Computed values

* (100)-oriented CMo2Si surface in Pmn2_1, 8.9 Å film: LDA (remark: doubtful: it includes the strain energy of another functional's geometry) surface energy 3.13 J m-2
* epsilon-Cu3Sn in Pmmn: PBEsol formation enthalpy -0.03 eV atom⁻¹; vs measured: formation enthalpy = -32.8 kJ/mol (orthorhombic Cu3Ti type)
* (001)-oriented FeSi-type GeRu surface, 7.3 Å film: TPSS (remark: doubtful: it includes the strain energy of another functional's geometry) surface energy 1.87 J m-2
* NbS8Ta3 in C2/m, P on the S site (P_S) (site 3 of 4), 6.25% P: rev-vdW-DF2 D(E) averaged from about 0.4 eV below to about 0.4 eV above E_F 0.455 states/eV per atom
* CdS2Zn in P3m1: rev-vdW-DF2 formation enthalpy -0.80 eV atom⁻¹
* B2MnV in Amm2: LDA net spin moment 0.38 μB/atom
* LaYH6O6 in P-6, neutral O interstitial, 28-atom cell: r2SCAN maximum host-atom displacement Δr_max 1.026 Å
* Ba2HfZrO6 in P4/mmm, In substituting for Hf, 1 in 4: r2SCAN (remark: doubtful: the moment doesn't fit the electron count, so bands are partly filled on this k-mesh) total spin moment per cell 0.740 μ_B, maximum site-projected spin moment 0.041 μ_B
* lanthanum nickel borocarbide in I4/mmm: PBE lattice parameter along the a axis 3.789 Å, cell parameter along the c axis 9.837 Å, D_calc 6.817 g/cm^3, avg. NN distance r_NN 1.902 Å, shortest interatomic contact 1.493 Å; vs measured: a = 3.801 Å (298 K)
* MoSSe in P-6m2, neutral Mo-on-Se antisite defect (Mo_Se), 24-atom cell: optB88-vdW total spin moment per cell 2 μ_B, maximum site-projected spin moment 1.633 μ_B
* Br3Cl3Ti2, Ru on the Ti site (Ru_Ti) in a sheet, 1 in 8: PBE (remark: doubtful) E_vac − E_F 5.18 eV
* In2AlNP2 in P3m1, (11-20) surface, 5.8 Å film: r2SCAN surface energy 0.86 J m-2